Task: estimate the r2SCAN+D3(BJ)-ATM result for Sn substituting for Bi (site 2 of 2) in IrBi2O6 (space group Pc) (25% Sn).
Answer: electronic density of states near the Fermi level (within about 0.4 eV) 0.400 states/eV per atom

Task: estimate the HSE06 result for orthorhombic ScMnFeCoC (space group Pmmm).
Answer: theoretical bandgap energy 0.00 eV

Task: estimate the r2SCAN result for the (001) surface plane of tetragonal SrH4N2 (space group I41/amd) (film thickness 5.5 Å).
Answer: surface formation energy 0.41 J/m2

Q: What does r2SCAN give for ZrTiV2N4 (space group R-3m)?
A: The E_f is -1.48 eV/atom.

Q: What does r2SCAN+rVV10 give for Mg2BrI3 (space group Pm) (remark: doubtful)?
A: The CBM effective mass is 0.55 m₀.

Task: estimate the HSE06 result for Ga substituting for Cd (site 3 of 6) in Cd6ZnSTe6 (space group P1) (1 in 12).
Answer: theoretical widest gap in the density of states around EF 1.162 eV and theoretical occupied-unoccupied gap 0.000 eV

Q: What does r2SCAN+SOC give for Pb substituting for Ga in Hf2Mn3Ga (space group P63/mmc) (1 in 6)?
A: The electronic density of states near the Fermi level (within about 0.4 eV) is 0.862 states/eV per atom.

Task: estimate the r2SCAN+D3(BJ)-ATM result for a neutral Ag-on-Sn antisite in ScAgSnS4 (space group Imma) (28-atom cell).
Answer: theoretical occupied-unoccupied gap 0.000 eV